Formula	Space group	Case	Method	Remark	Result
orthorhombic BaPd2P2	Fmmm, #69	Se(P) (4-fold site), 1/12 substitution	DFT-PBEsol	-	substitution energy -0.07 eV
tetragonal MgHfAs2	I-42d, #122	-	DFT-PBEsol	-	elastic Debye temperature 157.6 K
rhombohedral TiSn3S8	R-3m, #166	neutral Sn(i), 24-atom supercell	DFT-PBEsol	-	largest shift of a host atom 0.303 Å
tetragonal Cs2RbI3	I4/mmm, #139	neutral V(Cs), supercell size: 30 atoms, reference: pure elements	MACE-MPA-0 (machine-learned potential)	-	formation energy 2.33 eV
monoclinic PdNiGe2	P21/m, #11	(0 1 0) slab, 7.0-Å-thick slab	PET-OMat-S (machine-learned potential)	-	surface energy 1.12 J/m2
rhombohedral cobalt trifluoride	R-3c, #167	(10-10) slab, 5.9-Å-thick slab	DFT-PBE	not the ground state	magnetic moment 1.00 μB/atom
B1 calcium oxide	-	(1 1 0) slab, 6.8-Å-thick slab	HSE06@PBE	-	ionization potential 4.96 eV
Sn4S3Se5	Pm	-	HSE03	-	calculated band gap 1.04 eV